DFT results

O interstitial in 3:1:2 (In:Ga:Zn) amorphous In-Ga-Zn oxide, site forming a peroxide O–O dimer in charge state 0, first O bound to In (2.15 Å) and In (2.17 Å), second to Zn (2.00 Å) and In (2.26 Å); HISS (remark: a learned potential made the glass; not checked against measurements, and a related check on crystals missed; one site in one model); transition level (0/2-) below Ec 1.39 eV; transition level (0/2-) above Ev 1.73 eV
Si(001)–Al2O3 interface, Al atom (bonded to 4 O at 1.75 to 1.79 Å; 7.2 Å into the amorphous Al2O3 from the interface) in a stack; r²SCAN ΔSCF on HSE06 geometries (remark: atoms' shifts narrowly missed their lab check; one small model of the interface; the frozen core made Al's shifts 12% off in test molecules); Al 2p binding energy shift relative to the average inside the amorphous Al2O3 -0.12 eV
the gas-phase ion-pair formation e⁻ + TiF4(SMe2) → TiF4⁻ + Me2S⁺ + e⁻; B2GP-PLYP-D3(BJ)//ωB97X-D3(BJ) (remark: not checked against measurements); Eth (thermochemical, 0 K) 7.48 eV
amorphous indium gallium zinc oxide with an atomic ratio of In:Ga:Zn = 5:1:3, Zn atom (bonded to 5 O; 3.98 Å from the defect) at an O vacancy holding two H (charge +2; as one H on metal and a hydroxyl; the missing O was bonded to 3 In and 1 Zn; nearest metals In at 2.0 Å, In at 2.5 Å, In at 2.6 Å, Zn at 2.6 Å and In at 3.6 Å); LAK on r²SCAN geometries (remark: such values missed their lab check; a learned potential made the glass); ⁶⁷Zn quadrupole coupling C_Q (eQV_zz/h) 13.8 MHz
rutile-phase TiO2 containing 2 Ga in place of Ti and 1 vacant O site per 12 formula units, lowest arrangement found, stress-free, space group Pmm2, the ideal rutile cell's axes a ≤ b, single domain at 0 K and fixed strain; r²SCAN+rVV10 with PBEsol's Born charges and ε∞ (remark: this method missed its lab check; a very soft mode makes the permittivity uncertain along one axis; functionals disagree over twofold along one direction; the cell is polar, so this may be a frozen ferroelectric's response; undoped rutile TiO2 comes out much too soft); smallest principal value of the zero-frequency dielectric tensor 76.7; intermediate principal static dielectric constant 140; max. principal static k-value 462
copper dialuminide [I4/mcm], F diffusing interstitially, parallel to [001], where diffusion is fastest, HF and H2 partial pressures of 1 bar each, dilute-solution approximation, ignoring compound formation; PBEsol + harmonic transition-state theory on rescaled r²SCAN geometries and vibrations (remark: not checked against measurements); log10 P (permeability in atoms/m/s, T = 100 °C) 15.9; log10 P (permeability in atoms/m/s, T = 400 °C) 16.8; log10 P (permeability in atoms/m/s, T = 800 °C) 17.2
superlattice of alternating rutile TiO2 and SiO2 layers in the (100) orientation, 2 and 1 cation planes in turn, stress-free, space group Pnnm, the ideal rutile cell's axes, single domain at 0 K and fixed strain; DFT (LDA) (remark: the same calculation in r2SCAN+rVV10 missed its lab check; undoped rutile TiO2 comes out much too soft); mean static relative permittivity 49.6; total (electronic + ionic) out-of-plane dielectric constant 29.8; static dielectric constant along a 29.8; static dielectric constant along b 27.0; static dielectric constant along c 92.1
Ru(0001)-(2×2) with 0.25 ML of O in hcp sites, N atom (in C6H14NSi; bonded to 2 C and Si) of reacted SiH3(NiPr2) (split into C6H14NSi (on O and Ru) and 3 × H (on Ru)), coverage 0.99 × 10¹⁴ cm⁻²; PBEsol ΔSCF on r²SCAN+rVV10 geometries (remark: not checked against measurements; other products may be lower); ΔBE(N 1s) vs. N bonded to 2 C and Si in SiH3(NiPr2)(g) (adsorbate-free surface work function added) -0.71 eV
amorphous indium gallium zinc oxide with an atomic ratio of In:Ga:Zn = 2:1:1, O atom (bonded to 3 In and 1 Ga; 2.66 Å from the defect) at interstitial H (charge +1; as a hydroxyl; nearest metals Zn at 2.4 Å, Ga at 2.5 Å, In at 2.6 Å, In at 2.7 Å and In at 2.7 Å); LAK on r²SCAN geometries (remark: such values missed their lab check; a learned potential made the glass); electric quadrupole coupling constant C_Q of the O-17 nucleus 2.30 MHz
AlN(0001), with NH2 on three in four of the top Al atoms and NH3 on the rest, O atom (in C2H3O2, which has no bond to the surface; bonded to C; accepting 2 H bonds from N; one of 2 alike) of reacted acetic acid (split into C2H3O2 (with no bond to the surface) and H (on N)), coverage 1.00 per nm²; r²SCAN ΔSCF on r²SCAN+rVV10 geometries (remark: not checked against measurements; the slab has an unscreened polarization field; other products may be lower); chemical shift ΔEb of the oxygen 1s binding energy relative to oxygen bonded to carbon in AcOH vapour -3.64 eV; initial-state O 1s chemical shift referenced to C-bonded O in the free AcOH molecule -2.04 eV; final-state relaxation contribution to the O 1s chemical shift from oxygen bonded to carbon in the free AcOH molecule -1.60 eV
an isolated pair of neutral Tc and La atoms, lowest electronic state found, relative to the separate atoms; scalar-relativistic CCSD(T) (remark: not checked against measurements; less sure, as one determinant describes the pair poorly); V(r = 0.8 Å) 653.8 eV
an isolated pair of neutral Al and Cl atoms, lowest electronic state found, classical scattering by the repulsive part of the potential, by centre-of-mass energy; scalar-relativistic MP2 (remark: not checked against measurements); MTCS at 100 eV 3.03 Å²; MTCS at 300 eV 1.58 Å²; MTCS at 1000 eV 0.717 Å²; MTCS at 3000 eV 0.293 Å²